| Compound | Symmetry | System | Method | Remark | Result |
|---|---|---|---|---|---|
| GaAs | - | B$_\text{Ga}$–Va$_\text{Ga}$ pair, charge -1, Cs symmetry, local vibrational mode: the 3rd highest of 3 | PBEsol at r2SCAN's lattice | - | vibrational wavenumber in the harmonic approximation using a cell with 64 sites and a single k point 480 cm-1 |
| NiAl | #221 | Ti randomly substituted for Al, 6.1 defects per 100 lattice sites, i.e. 12% of the Al sublattice | r2SCAN on PBEsol geometries | - | density of states at the Fermi level 0.41 states/(eV atom) |
| F on N's site with added H near the interface of Si3N4 on the polar faces of GaN | - | 3.2 Å into the GaN from interface 1, the Ga face, (0001), of GaN against Si3N4 | hybrid DFT (HSE06) | one site in one model; not checked against measurements | E$_{bind}$(H) w.r.t. H_i 4.9 Å into GaN, positive if bound, E$_{F}$ = E$_{midgap}$ of GaN -0.53 eV; binding energy of H (positive for bound) referenced to the H interstitial 4.9 Å deep in GaN, E$_{F}$ at the conduction-band minimum of GaN 1.31 eV |
| amorphous oxide of In and Ga in the atomic ratio 2:1 | - | O atom (bonded to 2 In and 1 Ga at 1.83 to 2.26 Å), pristine structure from quench run 7 | DFT (r2SCAN) | such values missed their lab check; a learned potential made the glass | ¹⁷O quadrupole coupling C_Q (eQV_zz/h) 4.05 MHz; electric-field-gradient (EFG) asymmetry η 0.73 |
| monoclinic ZrO2(010) between TiN(001) electrodes with 5.5 more O per nm² | - | O atom (bonded to 1 Mg at 2.06 Å and 3 Zr at 2.10 to 2.30 Å; bonded to the added Mg; 4.4 Å into the monoclinic ZrO2(010) from the electrode's outer plane) at Mg on Zr's site (3.2 Å into the monoclinic ZrO2(010) from the electrode's outer plane) in a stack | DFT (r2SCAN) | one small model of the interface; includes a wider rearrangement of the stack | Bader atomic charge Q$_{B}$(O) in the electronic ground state -1.40 e; electron accumulation on the atom upon its core ionization, counted over bands within approx. 1 eV of the Fermi level 0.00 |
| the reaction AlH(dmap)* → Al(dmap)* + H* on Al/Cu-terminated θ-CuAl2(101) | - | dmap: 1-dimethylamino-2-propoxide | harmonic transition-state theory on RPBE//rev-vdW-DF2 | - | log10(k$_{f}$/s⁻¹) at 200 °C 8.1; log10(k$_{f}$/s⁻¹) at 300 °C 8.9; log10(k$_{f}$/s⁻¹) at 400 °C 9.5; log10 of the reverse rate constant in s⁻¹ at 300 °C, per site at unit coverages 7.9 |
| reaction HCl* → Cl* + H* on Al/Rh-terminated RhAl(110) precovered with 8.9 O per nm² | - | periodic surface cell of 1.01 square nanometres | harmonic transition-state theory on rev-vdW-DF2 | this method missed its lab check on clean surfaces' barriers; the saddle has no imaginary mode on a rigid slab; the surface itself rearranges; may include a further rebuilding of the surface; any barrier to entering the layer is left out | log10 of the reactive sticking probability at 300 °C, assuming no blocking by the layer -0.2 |
| free-standing (011) slab of polar orthorhombic (Pca21) Hf$_{0.5}$Zr$_{0.5}$O$_{2}$ with 8 cation layers | - | polarization along c, alternating Hf and Zr planes, 3 O replaced by NH per 37 Å² cell on each surface | r2SCAN+rVV10 | not checked against measurements; includes the effect of the field from its faces' net charge; it may have no barrier to the lower form; only metastable | ΔE above the lowest-energy configuration found for the same film 3 meV per cation |
| Pb$_{2}$ZrTiO$_{6}$ | #160 | Cr$_\text{i}$ defect | r2SCAN with HSE06 band edges | a lower state may be missing; a further charge may be stable | lowest stable net charge 0.00 e |
| reaction AlH3(N(CH3)3)* → AlH3* + N(CH3)3* on Al/Ir-terminated IrAl(110) precovered with 15.6 Ir per nm² | - | periodic surface cell of 1.02 square nanometres | harmonic transition-state theory on optB88-vdW//rev-vdW-DF2 | the same calculation in rev-vdW-DF2 missed its lab check on clean surfaces' barriers; a bond is so stretched that an adsorbate may be little more than its pieces; an adsorbed state may be short-lived; it may split as it lands; no saddle, and the path may rise further; may be too fast, as any rise to the separated fragments isn't counted | log10(k$_{f}$/s⁻¹) at 200 °C -5.2; log10(k$_{f}$/s⁻¹) at 300 °C -1.9; log10(k$_{f}$/s⁻¹) at 400 °C 0.4 |
| vacancy-compensated Be-doped Hf$_{0.5}$Zr$_{0.5}$O$_{2}$ in the antipolar Pbca structure, 3.12% Be on cation sites, 1.56% V_O on O sites | - | Zr$_{16}$Hf$_{15}$BeO$_{63}$ SQS supercell, one configuration, matched to the polar phase's (111) plane at +2% biaxial strain, own lowest-energy orientation | r2SCAN+rVV10 | - | cell volume normalized per cation site 34.29 Å^3; mean in-plane stress (tensile positive) 8.4 GPa |
| bare GaN(10-10) | - | etch step CCl4(g) → CCl3 (on 2 Ga) + Cl (on 1 Ga), where the CCl3 is held only through its Cl, with no bond from its C to the surface (CCl4 breaking its C-Cl bond), 0.99 nm² cell | rev-vdW-DF2//r2SCAN+rVV10 | not checked against measurements; a far lower form of the product probably exists; a structure isn't fully relaxed; the path was followed in a higher electronic state | activation energy of the reverse reaction -0.01 eV |